DFT results

## NiAsO3 [P-31m, #162], temperature: 300, grain: 50
r2SCAN+U results
relative weight of four-phonon processes in the scattering of heat-conducting phonons at 300 K (r2SCAN+U Boltzmann transport): 3.1 %
MFP above which phonons contribute half of κL at 300 K from the Boltzmann transport equation with r²SCAN+U: 88.6 nm
fraction of bulk lattice thermal conductivity retained at a grain size of 50 nm (300 K, r2SCAN+U): 40 %

## NiFe2O4 [P4_122, #91], temperature: 300
r2SCAN+U results
relative weight of four-phonon processes in the scattering of heat-conducting phonons at 300 K (r2SCAN+U Boltzmann transport): 3.4 %
MFP above which phonons contribute half of κL at 300 K from the Boltzmann transport equation with r²SCAN+U: 229.4 nm

## MnHfCl6 [P-31c, #163]
r2SCAN+U+rVV10 results
relative weight of four-phonon processes in the scattering of heat-conducting phonons at 300 K (r2SCAN+U Boltzmann transport): 13.0 %
MFP above which phonons contribute half of κL at 300 K from the Boltzmann transport equation with r²SCAN+U: 18.0 nm

## Mg2VO3 [C2/m, #12], temperature: 300
r2SCAN+U results
relative weight of four-phonon processes in the scattering of heat-conducting phonons at 300 K (r2SCAN+U Boltzmann transport): 5.2 %
MFP above which phonons contribute half of κL at 300 K from the Boltzmann transport equation with r²SCAN+U: 51.1 nm

## Ga2VO4 [P4_122, #91], temperature: 300, grain: 50
r2SCAN+U results
relative weight of four-phonon processes in the scattering of heat-conducting phonons at 300 K (r2SCAN+U Boltzmann transport): 2.2 %
MFP above which phonons contribute half of κL at 300 K from the Boltzmann transport equation with r²SCAN+U: 181.4 nm
fraction of bulk lattice thermal conductivity retained at a grain size of 50 nm (300 K, r2SCAN+U): 29.3 %

## Ca2Mn3O8 [C2/m, #12], temperature: 300
r2SCAN+U results
relative weight of four-phonon processes in the scattering of heat-conducting phonons at 300 K (r2SCAN+U Boltzmann transport): 2.6 %
MFP above which phonons contribute half of κL at 300 K from the Boltzmann transport equation with r²SCAN+U: 65.4 nm

## NiSO4 [Cmcm, #63], temperature: 300
r2SCAN+U results
relative weight of four-phonon processes in the scattering of heat-conducting phonons at 300 K (r2SCAN+U Boltzmann transport): 7.6 %
MFP above which phonons contribute half of κL at 300 K from the Boltzmann transport equation with r²SCAN+U: 26.5 nm

## VSbO5 [C2/c, #15]
r2SCAN+U results
relative weight of four-phonon processes in the scattering of heat-conducting phonons at 300 K (r2SCAN+U Boltzmann transport): 29.0 %

## Al2MoO6 [P42/mnm]
r2SCAN+U results
relative weight of four-phonon processes in the scattering of heat-conducting phonons at 300 K (r2SCAN+U Boltzmann transport): 4.1 %

## CaGaTi(PO4)3 [R3c, #161]
r2SCAN+U results
relative weight of four-phonon processes in the scattering of heat-conducting phonons at 300 K (r2SCAN+U Boltzmann transport): 35.5 %

## VMoO5 [P4/n, #85]
r2SCAN+U+rVV10 results
relative weight of four-phonon processes in the scattering of heat-conducting phonons at 300 K (r2SCAN+U Boltzmann transport): 7.5 %
MFP above which phonons contribute half of κL at 300 K from the Boltzmann transport equation with r²SCAN+U: 27.0 nm

## Ti2V2O7 [P-1, #2], temperature: 300
r2SCAN+U results
relative weight of four-phonon processes in the scattering of heat-conducting phonons at 300 K (r2SCAN+U Boltzmann transport): 3.0 %
MFP above which phonons contribute half of κL at 300 K from the Boltzmann transport equation with r²SCAN+U: 56.6 nm